DFT results

LDA gives Ge3Sb2Se2Te4 in R3m (remark: doubtful: it includes the strain energy of another functional's geometry) a ΔHf of -0.12 eV atom⁻¹.
HSE06@PBE predicts that orthorhombic beryllium silicon nitride in Pna21 (uniaxially strained by -2.4% along [010]) has a calculated direct band gap of 6.625 eV.
PBEsol gives La4OsRhFe2Si8 in Cm (+1% biaxial strain in the (001) plane) a calculated band gap of 0.00 eV.
PBEsol predicts that zinc-blende iridium mononitride has a D(E) averaged from about 0.2 eV below to about 0.2 eV above EF of 0.597 states/eV per atom and a ⟨vF⟩ of 5.745 10⁵ m/s.
HSE06 predicts that Mg2Sc2Pt3 in R-3m has a calculated band gap of 0.00 eV.
HSE12s predicts that tetragonal O5Ti4 in I4/m ((001) plane strained biaxially by -1%) has a D(E) averaged from about 0.2 eV below to about 0.2 eV above EF of 0.201 states/eV per atom, a total energy per atom referenced to zero strain of 3.358 meV atom⁻¹ and an average in-plane stress (tensile positive) of -5.567 GPa.
r2SCANh gives Sr2TiPtO6 in I4/m a calculated band gap of 2.13 eV.
LDA gives SrCrO4 in Pnma (remark: doubtful: it includes the strain energy of another functional's geometry) a ΔHf of -2.75 eV atom⁻¹. When SrCrO4 (monoclinic, P21/c) is measured, the formation enthalpy is -1435 kJ/mol.
PBEsol gives tetragonal Ge4MoTaTi4Zr2 in I4mm a bulk elastic modulus of 159 GPa.
PBEsol gives rhombohedral ordered CsSn0.5Ge0.5I3 in R3m (uniaxial ε_[11-20] = +2%, ε⊥ = 0) a total energy per atom referenced to zero strain of 1.496 meV atom⁻¹ and a uniaxial stress (tension positive) of 0.554 GPa.
BEEF-vdW predicts that tetragonal Al2CrGe in I4/mmm (5 GPa) has a calculated band gap of 0.00 eV.
LDA gives tetragonal Pd6TaZn in P4/mmm a D(E) averaged from about 0.2 eV below to about 0.2 eV above EF of 0.432 states/eV per atom.
PBEsol+DMFT predicts that rhombohedral Co3Ni4 in R3 has a calculated band gap of 0.00 eV.
PBEsol gives Sc3AsS3 in P21/m a ρ of 3.667 g/cm³, an average nearest-neighbor distance ⟨dNN⟩ of 2.527 Å, a lattice parameter along the a axis of 7.164 Å, a b-axis lattice constant of 3.770 Å, a unit-cell parameter c of 10.41 Å and an interaxial angle β in the conventional cell of 99.88 °.
vdW-DF2 gives monoclinic SeSn3Te2 in C2/c (remark: doubtful: so small a gap may close between the k-points) a calculated band gap of 0.04 eV.
PBEsol predicts that hexagonal NaScSe2 in P63/mmc has a ρ of 4.124 g/cm³, an average nearest-neighbor distance ⟨dNN⟩ of 2.773 Å, a lattice parameter along the a axis of 3.877 Å, a unit-cell parameter c of 13.97 Å and a mean bond length between the Se site and its 6 nearest neighbours of 2.845 Å.